DFT results

Si5C3, sheet; CHGNet 0.3.0 (machine-learned potential) (remark: doubtful: the cell and its end members may not have kept one structure); formation energy with respect to pure C and Si sheets of the same structure 414.9 meV per atom